Simulation summary

transition-state theory on rev-vdW-DF2 on r2SCAN+rVV10 geometries predicts that one Kr atom in amorphous SiBCN with 8% H (modelled as Si28B24N54C8H10) (remark: not checked against measurements; the glass is a bond-switching model; uncertain by an order of magnitude or more; a real film may be far more permeable) has a log10 of the permeability in mol/(m s Pa) (dilute gas, 200 °C, median over 5 cells) of -39.0 and a log10 of the permeability in mol/(m s Pa) (dilute gas, 400 °C, median over 5 cells) of -31.7. transition-state theory on PBE0-D3(BJ) on r2SCAN+rVV10 geometries predicts that one Xe atom in borophosphosilicate glass with a 3:2:14 molar ratio of boron to phosphorus to silicon (model composition Si28B6P4O75) (remark: not checked against measurements; the glass is a bond-switching model; uncertain by an order of magnitude or more; a real film may be far more permeable; in some cells a lower path may be missing, or counted from a lower form of the glass) has a log10 of the permeability in mol/(m s Pa) (dilute gas, 25 °C, median over 5 cells) of -56.5, a log10 of the permeability in mol/(m s Pa) (dilute gas, 200 °C, median over 5 cells) of -41.0, a log10 of the permeability in mol/(m s Pa) (dilute gas, 400 °C, median over 5 cells) of -33.1 and a log10 of the permeability in mol/(m s Pa) (dilute gas, 900 °C, median over 5 cells) of -25.1.